Simulation summary

Formula  Space group  System  Theory  Remark  Result
I<sub>5</sub>InPb<sub>2</sub>  Fmmm  Zn<sub>In</sub> defect, substituted fraction x = 1/4  TASK  -  net μ<sub>spin</sub> per cell 1 Bohr magnetons; largest on-site spin moment 0.475 Bohr magnetons
As<sub>4</sub>Ca<sub>2</sub>MnPd<sub>3</sub>  P-4m2  Cd<sub>Ca</sub> defect, substituted fraction x = 1/8  r2SCAN+rVV10  doubtful  net μ<sub>spin</sub> per cell 15.21 Bohr magnetons